Computed values

Crystal, Space group, System, Theory, Calculated bandgap [eV]
C3H9ClPb, P21/m, at 4 GPa, rVV10, 3.52
Cr3W6Re2, "C2/m, No. 12", -, DFT (r2SCAN), 0.00